MgO (Fm-3m), F on O's site next to a vacancy of Mg, charge 0, spin 1/2, about C4v symmetry, nucleus: Mg with 6 O at 2.04 to 2.15 Å, 2.15 Å from the atom with the most spin, mean of 4 alike; PBEsol on HSE06 geometries (remark: HSE06, which gave the structure, may spread the hole too far); quadrupole coupling eQVzz/h of ²⁵Mg: 1.19 MHz; net spin on the atom (in its Voronoi cell): -0.004 electrons